Calculations on monoclinic Mg2ZrAu2Ga2 intermetallic in C2/m with r2SCAN (remark: doubtful: two programs disagree under PBEsol) yield a real part of the complex refractive index at 193 nm of 1.041.

With r²SCAN+rVV10, we obtain for monoclinic As1 In3 S3 in Cm an E_f of -0.63 eV per atom.

With PET-OMAD-S (machine-learned potential), we obtain for Zn_{Ga} in trigonal Ga1 Ge1 In1 Te3 in P3m1 (1-in-4 replacement) a ΔE_sub of 0.07 eV.

With HSE06, we obtain for N_{O} (next to 2 Ta) in trigonal barium tantalum titanium oxide (Ba3Ta2TiO9) in P-3m1 (1-in-27 replacement) an electronic density of states near the Fermi level (within about 0.4 eV) of 0.193 states/eV per atom.

With r2SCAN, we obtain for the (010) surface of BaSrMgAs2 in Cmc21 (17.3 Å film) a conduction band minimum below the vacuum level of 1.54 eV.

Calculations on the (110) surface of Nb2VAu in P4/mmm (9.1 Å film) with HISS yield an electronic density of states near the Fermi level (within about 0.2 eV) of 0.711 states/eV per atom.

Calculations on tetragonal Al2 Ge1 Se1 in I-42d with PET-OMAD-S+D3(BJ) (machine-learned potential) yield a lowest zone-centre optic mode frequency (negative when imaginary) of 67.37 1/cm.

Calculations on Mg7PdC4 in Immm (close pair) with PBEsol+SOC (remark: doubtful: it includes the strain energy of another functional's geometry) yield a pair binding energy (negative = bound) of -0.373 eV.

Calculations on 9R-BaRuO3 in R-3m with HSE12 yield an electronic density of states near the Fermi level (within about 0.4 eV) of 0.257 states/eV per atom.

Calculations on V_{N}⁰ in tetragonal hafnium titanium nitride (HfTiN2) in I4_1/amd (32-atom supercell, referenced to the pure elements) with WC (remark: doubtful: it includes the strain energy of another functional's geometry) yield an E_form of 3.35 eV.

Calculations on Vac_{Nb}⁰ (site 3 of 3) in monoclinic niobium tungsten vanadium carbide (Nb3WV2C6) in Pm (24-atom supercell, referenced to the pure elements) with PBEsol yield an E_form of 4.58 eV.

With SevenNet-0 (machine-learned potential), we obtain for a neutral Ru-on-Al antisite (next to 6 Al, 2 Cu and 6 Ru) in NbRu4CuAl4 in Amm2 (40-atom cell, from the pure elements) an E_form of 2.02 eV.

Calculations on the (001) facet of orthorhombic AuAg intermetallic in Pmma (film 5.0 angstroms in thickness) with PBEsol (remark: doubtful) yield a workfunction of 5.06 eV.

With HSE06, we obtain for the (100) facet of monoclinic W5Mo4 intermetallic in C2/m (film 4.7 angstroms in thickness) a workfunction of 4.18 eV.

Calculations on Ca2ScAg3 in P4/mmm with HISS yield an electronic density of states near the Fermi level (within about 0.4 eV) of 0.577 states/eV per atom.

Calculations on the (100) surface of ZrCoBC in P4/nmm (5.0 Å film) with HSE06 yield an electronic density of states near the Fermi level (within about 0.2 eV) of 0.395 states/eV per atom.